Simulation summary

r2SCAN + T-matrix and Boltzmann transport predicts that Fe_C in 4H-carborundum (4H host, 1×10²⁰ cm⁻³ of uncharged defects, Fe shifted off the k-type C site, akin to an interstitial next to a vacancy) (remark: this method missed its lab check) has an average mass-only phonon-defect scattering rate at 2 THz of 0.19 ns⁻¹, an average mass-only phonon-defect scattering rate at 3 THz of 1.1 ns⁻¹, an average mass-only phonon-defect scattering rate at 4 THz of 4.7 ns⁻¹, an average mass-only phonon-defect scattering rate at 6 THz of 61 ns⁻¹, an average mass-only phonon-defect scattering rate at 8 THz of 120 ns⁻¹ and an average mass-only phonon-defect scattering rate at 12 THz of 50 ns⁻¹.